When ordered Al0.75Ga0.25Te0.25Se0.25S0.5 in Cm is calculated with rev-vdW-DF2, the strong-absorption onset (α = 10 μm⁻¹) is 2.594 eV, the reflectivity R(λ = 589 nm) is 28.30 %, the refractive index n (λ = 589 nm) is 3.269, the extinction coefficient at 589 nm is 0.110, the refractive index n (λ = 193 nm) is 1.588 and the extinction coefficient at 193 nm is 2.406. We ran PBEsol on WCo3Al2 in P4/mmm (remark: without LO-TO splitting) and found that its highest Γ-point phonon frequency is 390 cm⁻¹. When BaNiSb(1 1 0) surface in P213 (d_slab = 9.7 Å) is calculated with HSEsol, the WF is 2.5 eV. When InGa4AlN6 in P3 is calculated with r2SCAN, the average volume per atom is 12 Å^3/atom. We ran MACE-MPA-0 (machine-learned potential) on Mn substituting for Fe (site 4 of 4) in NbMo3Fe8 in P3m1 (1 in 24) and found that its substitution energy is -0.1 eV. We ran SCAN+rVV10 on ordered Cd0.2Zn0.8Te(0 1 0) surface in Cm (d_slab = 8.7 Å) and found that its conduction band minimum below the vacuum level is 3.5 eV. When Te at the Bi position (site 2 of 2) in ordered Rb0.5K0.5SnBi in P3m1 (1/8 substitution) is calculated with LDA (remark: doubtful: it includes the strain energy of another functional's geometry), the substitution energy is -0.2 eV. We ran LDA on the (100) surface of FeIr2Rh in I4/mmm (7.6 Å film) (remark: doubtful: it includes the strain energy of another functional's geometry) and found that its surface energy σ is 3.5 J/m2. We ran r2SCAN on the (10-10) surface of ZrAuIn in P-62m (6.2 Å film) and found that its WF is 4.0 eV. When Mg2IrZn2 in C2/c is calculated with PBEsol, the bulk elastic modulus is 94 GPa. When a neutral missing Sn atom (site 1 of 3) in Ba2Au3Sn4Ge in P-4m2 (30-atom supercell, elemental reference states) is calculated with HSE06 (remark: doubtful: it includes the strain energy of another functional's geometry), the E_form is 1.0 eV. We ran rev-vdW-DF2 on the (100) surface of CrRh8 in I4/mmm (8.0 Å film) and found that its WF is 4.8 eV. When In2VO5 in Cmcm is calculated with MACE-MPA-0 (machine-learned potential) (remark: without LO-TO splitting), the highest Γ-point phonon frequency is 702 cm⁻¹. We ran r2SCAN+SOC on Ge substituting for Ga in Ca3GaO in Pm-3m (1 in 8) (remark: doubtful) and found that its density of states within about 0.4 eV of the Fermi energy is 0.485 states/eV per atom. When Mg substituting for Zn in chalcopyrite ZnSnP2 in I-42d (1 in 8) is calculated with PBEsol (remark: doubtful), the substitution energy is -0.3 eV. We ran HSE06 on Mg3Gd2Ni2(1 1 0) surface in Cmmm (d_slab = 11.4 Å) and found that its density of states within about 0.2 eV of the Fermi energy is 0.490 states/eV per atom, its spin polarisation near the Fermi level is 16.79 % and its largest atomic spin magnetic moment is 7.196 μB.